First-principles data

[r²SCAN (VASP, relaxed, k points: 4)] P substituting for Si in atomic plane 3 of the interface between amorphous Ti0.50(Si,Ge)0.50 and Si0.5Ge0.5 (site 1, coordinated by 3 Ge and 1 Si, sample 7): segregation energy from the bulk = -0.59 eV, shift of the electron barrier = -0.800 eV, volume added by the dopant = -0.879 Å³
[r²SCAN (our DFT code, unrelaxed, k points: 2)] sample 1 of the contact of amorphous Ti0.50Si0.50 on silicon with Si replaced by Ga at plane 3, site 2 (4 Si neighbours): segregation energy from the bulk = -0.52 eV, shift of the electron barrier = 0.420 eV